## Be2SiP3 [Imm2]
r²SCAN results
magnetization M: 0.00 μB/atom

## CdBa2Te [Fm-3m, #225]
r2SCAN+rVV10 results
magnetization M: 0.00 μB/atom

## AlIr2Mg [P4/mmm, #123]
r²SCAN results
magnetization M: 0.00 μB/atom

## LaBi3O4S2 [P21]
r²SCAN results
magnetization M: 0.00 μB/atom

## Ni2RbSe3 [R-3m, #166]
r2SCAN+rVV10 results
magnetization M: 0.00 μB/atom

## Ga2MgTe4 [P-42m, #111]
r2SCAN+rVV10 results
magnetization M: 0.00 μB/atom

## MoTiH3 [P4/nmm, #129]
r²SCAN results
magnetization M: 0.00 μB/atom

## YSbBr6 [C2, #5]
HSE06+D3 results
magnetization M: 0.00 μB/atom

## CsSe [P63/m]
r²SCAN results
magnetization M: 0.00 μB/atom

## YSeF [P63/mmc, #194]
r²SCAN results
magnetization M: 0.00 μB/atom

## spinel MgRh2O4 [Fd-3m]
r²SCAN results
magnetization M: 0.00 μB/atom

## PbMgLa [I4/mmm, #139]
r²SCAN results
magnetization M: 0.00 μB/atom